Simulation summary

Task: estimate the DFT (r2SCAN) result for rutile GeO2 (P42/mnm) with Sn on 6.25% of the Ge sites (2.2×10²¹ cm⁻³) (periodic array of neutral dopants, at the undoped r2SCAN lattice, site symmetry mmm) (remark: not checked against measurements).
Answer: interatomic distance from Sn averaged over its first nearest neighbors (1NN) 2.001 Å, min. NN distance of Sn 1.997 Å, maximum nearest-neighbor (NN) distance d_max of Sn 2.010 Å, displacement of the Sn atom from its ideal lattice site 0.00 Å and average first-nearest-neighbor (1NN) distance at the host site prior to substitution 1.888 Å